Simulation summary

With rev-vdW-DF2//r2SCAN+rVV10, we obtain for the reaction O-[C3H9Si]* + MoO2Cl2 → O-MoO2Cl* + [C3H9Si]Cl at a full inhibitor layer of (dimethylamino)trimethylsilane (bound by SiMe3(NMe2) + H* → SiC3H9* + C2H7N; 2.8 per nm²), less one molecule per cell, on amorphous SiO2 with 4.1 OH per nm² (1.45 nm² cell) (remark: not checked against measurements; one patch of a glass that a learned potential made; the slab has a lower form) a transition-state energy relative to the separated reactants of 1.13 eV, an energy barrier with respect to the adsorbed state of 1.48 eV, a ΔE, separated reactants → adsorbed products of -0.17 eV and a ΔE, separated reactants → separated products of 0.35 eV.